DFT results

Calculations on bis(ethylbenzene)molybdenum adsorbed on a full inhibitor layer of acetylacetone (enol) (bound by Hacac + OH* → C5H7O2* + H2O; 3.6 per nm²), less one molecule per cell, on OH-terminated amorphous Al2O3 (7.2 OH nm⁻²) (1.11 nm² cell, gas at 10 Pa) with transition-state theory on rev-vdW-DF2//r²SCAN+rVV10 (remark: not checked against measurements; crowded by its periodic images; one patch of a glass that a learned potential made; the slab has a lower form; with estimated vibrations) yield a log10 of the equilibrium fractional coverage by the intact molecule at 250 °C, ignoring reactions of -9.2.
With transition-state theory on r²SCAN+rVV10, we obtain for trichloro(cyclopentadienyl)hafnium adsorbed on a full inhibitor layer of bis(dimethylamino)dimethylsilane (bound by SiMe2(NMe2)2 + H* → SiC4H12N* + C2H7N; 1.7 per nm²) on amorphous HfO2 with 6.7 OH per nm² (1.19 nm² cell, gas at 10 Pa) (remark: not checked against measurements; one patch of a glass that a learned potential made; with estimated vibrations) a log10 of the equilibrium fractional coverage by the intact molecule at 250 °C, ignoring reactions of -9.4.
Calculations on HfI4 adsorbed on a full inhibitor layer of acetic acid (bound by AcOH → C2H3O2* + ½ H2; 7.6 per nm²), less one molecule per cell, on clean (0001) surface of ruthenium (1.57 nm² cell, gas at 10 Pa) with transition-state theory on optB88-vdW//r²SCAN+rVV10 (remark: not checked against measurements; with estimated vibrations) yield a log10 of the equilibrium fractional coverage by the intact molecule at 250 °C, ignoring reactions of -9.2.
With transition-state theory on optB88-vdW//r²SCAN+rVV10, we obtain for H2 adsorbed on a full inhibitor layer of 3-hexyne (bound by hexyne → C6H9* + ½ H2; 2.8 per nm²) on bare TiN(100) (1.78 nm² cell, gas at 10 Pa) (remark: r2SCAN+rVV10 missed its lab check on layers' densities and losses) a log10 of the equilibrium fractional coverage by the intact molecule at 250 °C, ignoring reactions of -9.0.
Calculations on SiH4 adsorbed on amorphous Si3N4 film surface with NH2 and NH site densities of 4.3 and 4.3 nm⁻², respectively (1.16 nm² cell, gas at 10 Pa) with transition-state theory on r²SCAN+rVV10 (remark: not checked against measurements; one patch of a glass that a learned potential made; the slab has a lower form) yield a log10 of the equilibrium fractional coverage by the intact molecule at 250 °C, ignoring reactions of -7.6.
Calculations on MoO2Cl2 adsorbed on a full inhibitor layer of ethanol (bound by EtOH → C2H5O* + ½ H2; 5.4 per nm²), less one molecule per cell, on clean (0001) surface of cobalt (1.47 nm² cell, gas at 10 Pa) with transition-state theory on rev-vdW-DF2//r²SCAN+rVV10 (remark: not checked against measurements; the reference layer relaxed to a lower form; with estimated vibrations) yield a log10 of the equilibrium fractional coverage by the intact molecule at 400 °C, ignoring reactions of -0.2.
Calculations on HfCl4 adsorbed on a full inhibitor layer of ethanol (bound by EtOH + OH* → C2H5O* + H2O; 5.6 per nm²) on Cu2O(100) slab with 5.6 bridge-bonded OH per nm² (native Cu oxide model) (1.43 nm² cell, gas at 10 Pa) with transition-state theory on optB88-vdW//r²SCAN+rVV10 (remark: not checked against measurements; with estimated vibrations) yield a log10 of the equilibrium fractional coverage by the intact molecule at 250 °C, ignoring reactions of -9.0.
With transition-state theory on optB88-vdW//r²SCAN+rVV10, we obtain for diethyl sulfide adsorbed on methylated a-SiO2 representing SiOCH, with surface densities of 2.8 nm⁻² for Si-CH3 and 1.4 nm⁻² for OH (1.45 nm² cell, gas at 10 Pa) (remark: not checked against measurements; one patch of a glass that a learned potential made; the slab may have a lower form) a log10 of the equilibrium fractional coverage by the intact molecule at 250 °C, ignoring reactions of -4.1.
Calculations on trimethylindium adsorbed on a full inhibitor layer of aniline (bound by aniline → C6H6N* + ½ H2; 2.6 per nm²) on clean (110) surface of molybdenum (1.54 nm² cell, gas at 10 Pa) with transition-state theory on optB88-vdW//r²SCAN+rVV10 (remark: not checked against measurements; its electronic state is in doubt; with estimated vibrations) yield a log10 of the equilibrium fractional coverage by the intact molecule at 250 °C, ignoring reactions of -5.1.
Calculations on methanesulfonic acid adsorbed on clean (110) surface of tungsten (1.13 nm² cell, gas at 10 Pa) with transition-state theory on r²SCAN+rVV10 (remark: a lower, reacted state exists) yield a log10 of the equilibrium fractional coverage by the intact molecule at 250 °C, ignoring reactions of -1.5.
Calculations on tris(acetylacetonato)ruthenium adsorbed on OH-terminated amorphous Ta2O5 (4.7 OH nm⁻²) (1.27 nm² cell, gas at 10 Pa) with transition-state theory on rev-vdW-DF2//r²SCAN+rVV10 (remark: not checked against measurements; crowded by its periodic images; one patch of a glass that a learned potential made; the slab has a lower form) yield a log10 of the equilibrium fractional coverage by the intact molecule at 250 °C, ignoring reactions of -2.4.